1. N-terminated rock-salt TaN(111) / hcp Ru(0001) junction, listed from the bottom up, matched at 3:4 surface cells, strained by up to 0.2%, each crystal's close-packed rows turned from the last one's by 30°: PBEsol + SOC + Landauer transport (remark: the same calculation in r2SCAN missed its lab check on sharp joins of pure metals; an idealized interface; a layer is distorted or partly rebuilt) specific resistance 5.41 fΩ m², mean electron reflection probability (incident from the lower TaN) 89.5 %, mean electron reflection probability (incident from the upper Ru) 90.0 %, Landauer conductance per area 0.1659 ×10¹⁵ S/m²
2. Σ13 (31-40)[0001] symmetric tilt grain boundary in AlB2-type TiB2: PBEsol + Landauer transport (remark: the same calculation in r2SCAN missed its lab check on pure metals' clean boundaries) specific resistance 2.75 fΩ m², mean electron reflection probability 48.7 %, Landauer conductance per area 0.1770 ×10¹⁵ S/m²